(100) tetragonal CaAgCuSi2 surface (I-4m2), 6.2 Å film by SCAN+rVV10 -> calculated E_gap 0.00 eV